## Zr3Ru3Si2Ge (P-62m), P-62m order with 50% unlike pairs
PET-OMAD-S (machine-learned potential) results
atomic volume: 15.8 Å³/atom